C adatom on bare GaN(10-10); transition-state theory on rev-vdW-DF2 with r²SCAN+rVV10's prefactor (remark: the same calculation in r2SCAN+rVV10 missed its lab check on barriers; the adatom is metastable, as it's lower once it enters or rearranges the surface; the prefactor is assumed, and may be tenfold off); per-path rate constant for hopping in the lowest-barrier direction at 25 °C 4.7e-30 s⁻¹; per-path rate constant for hopping in the lowest-barrier direction at 100 °C 1.4e-21 s⁻¹; per-path rate constant for hopping in the lowest-barrier direction at 250 °C 6.2e-12 s⁻¹; per-path rate constant for hopping in the lowest-barrier direction at 400 °C 1.4e-06 s⁻¹